Computed values

formula & symmetry & method & result \\
\hline
HfZrTiN3 & P3m1 & LDA & electronic DOS in a window of about ±0.2 eV centered on the Fermi energy 0.351 states/eV per atom \\
ordered InTe$_{0.25}$Se$_{0.5}$S$_{0.25}$ & P3m1 & PBE+D3(BJ) & crystallographic density D$_{x}$ 5.390 g/cm^3; mean distance to the closest neighbouring atom 2.680 Å; unit-cell parameter a 4.074 Å; c-axis lattice parameter 16.65 Å; mean bond length between the In site and its 4 nearest neighbours 2.710 Å \\